Simulation summary

According to r2SCAN+SOC, a neutral Pb-on-S antisite defect in MgPb2SSe2 (P3m1, trigonal) (24-atom supercell) (remark: doubtful: the moment doesn't fit the electron count, so bands are partly filled on this k-mesh) has a net magnetic moment of the simulation cell (spin only) of 1.359 μB, a max. atomic spin moment m_s of 0.238 μB and a largest absolute orbital contribution to an atom's magnetic moment of 0.061 μB.
According to PBEsol, Ga5NP3As (R3m, rhombohedral) has a Voigt–Reuss–Hill shear modulus of 46.30 GPa, a VRH Young's modulus of 118.2 GPa, a c11 of 150.0 GPa, a c12 of 63.07 GPa, a c13 of 45.44 GPa and a c33 of 184.3 GPa.
According to PET-OMat-S (machine-learned potential), a neutral Zn self-interstitial in ScNiZn3 (Pm-3m, cubic) (30-atom supercell, referenced to the pure elements) has a formation energy of 1.09 eV.
At the HSE06 level, Cd substituting for Ga in Ga2Al (P4/mmm) (1 in 36) shows a density of electronic states g(E) within roughly 0.4 eV on either side of the Fermi level of 0.348 states/eV per atom.
At the r²SCAN level, a neutral Sc self-interstitial in Sc2Ni5Cu5 (Pmmm, orthorhombic) (24-atom supercell, referenced to the pure elements) shows a formation energy of 0.87 eV.
At the PBEsol+SOC level, an Ag-on-Mg substitution in pyrite-type MgO2 (1-in-16 replacement) shows a net magnetic moment of the simulation cell (spin only) of 0.996 μB, a max. atomic spin moment m_s of 0.365 μB and a largest absolute orbital contribution to an atom's magnetic moment of 0.094 μB.
At the HSE06 level, Zr4GeP2 (P21/m) shows a density of electronic states g(E) within roughly 0.4 eV on either side of the Fermi level of 0.359 states/eV per atom.
At the optB88-vdW level, Mg2Y3Ag (P4/mmm, tetragonal) shows a density of electronic states g(E) within roughly 0.4 eV on either side of the Fermi level of 1.021 states/eV per atom.
At the HSE06 level, the (311) surface of VIr3 (Pm-3m) (6.9 Å film) shows a density of electronic states g(E) within roughly 0.2 eV on either side of the Fermi level of 0.662 states/eV per atom.
According to r²SCAN, MnNiV2O7 (C2, monoclinic) (remark: not the ground state) has a volume per atom of 12.0 A^3/atom.
At the HSEsol level, a (010) slab of Ca2ZrO4 (Pbam, orthorhombic) (14.7 Å thick film) (remark: doubtful: it includes the strain energy of another functional's geometry) shows a surface energy of 1.22 J/m2.
At the TASK level, a neutral Cr-on-P antisite defect (6-fold site) in MgCr6P4 (P-6m2, hexagonal) (33-atom supercell) (remark: doubtful) shows a density of electronic states g(E) within roughly 0.4 eV on either side of the Fermi level of 0.663 states/eV per atom, a degree of spin polarisation around E_F of 16.19 %, a net magnetic moment of the simulation cell (spin only) of 30.18 μB and a max. atomic spin moment m_s of 2.829 μB.
At the PBEsol level, a neutral Pd-site vacancy (site 1 of 5) in Y3TaPd12 (P4/mmm, tetragonal) (32-atom supercell, referenced to the pure elements) shows a formation energy of 1.82 eV.
At the rev-vdW-DF2 level, ScTiP (P4/nmm) (remark: doubtful: it includes the strain energy of another functional's geometry) shows a heat of formation of -1.19 eV per atom.
At the PBEsol+DMFT level, MnB2SnO6 (R-3) shows a maximum dynamically screened moment of a d shell in the paramagnetic state of 4.873 μB and an instantaneous d-shell moment (maximum over sites) of 4.885 μB.
At the r2SCAN+SOC level, a P-on-S substitution (site 1 of 2) in Pb2SSe (Pmmm, orthorhombic) (1-in-6 replacement) shows a calculated occupied-unoccupied gap of 0.000 eV.
At the r²SCAN level, a (10-10) slab of Ti2NbRu6Al3 (P-3m1, trigonal) (11.1 Å thick film) shows a density of electronic states g(E) within roughly 0.2 eV on either side of the Fermi level of 0.415 states/eV per atom.
According to LDA, a neutral Mg vacancy in MgLaNi4 (F-43m) (24-atom cell, from the pure elements) (remark: doubtful: it includes the strain energy of another functional's geometry) has a formation energy of 0.91 eV.
At the HSE06 level, a Nb-on-Sn substitution in stannite Cu2HgSnSe4 (I-42m, tetragonal) (1-in-4 replacement) shows an energy of substitution of -0.17 eV.
According to HSE06, Te substituting for Ca in Ca2Nb2O7 (Fd-3m) (1 in 8) has a unit-cell edge length a of 10.45 Å, an average nearest-neighbor distance at the 2-coordinate dopant site of 2.151 Å and a volume change per atom of 1.039 %.
According to HSE06, a Pb-on-Al substitution (4-fold site) in Sr2Pt4Al3Si (C222, orthorhombic) (1-in-9 replacement) has a density of electronic states g(E) within roughly 0.4 eV on either side of the Fermi level of 0.357 states/eV per atom.
At the PBEsol level, a (010) slab of Cd3S2Se (Fdd2, orthorhombic) (12.5 Å thick film) shows an electron affinity of 4.53 eV.
According to SG4, a Hf-on-Y substitution in Mg2YAg (Cmcm, orthorhombic) (1-in-8 replacement) (remark: doubtful: it includes the strain energy of another functional's geometry) has an energy of substitution of 1.48 eV.
According to HSE06, a (10-10) slab of MgCd3Zn2S6 (P31m, trigonal) (6.0 Å thick film) has a calculated direct band gap of 3.468 eV.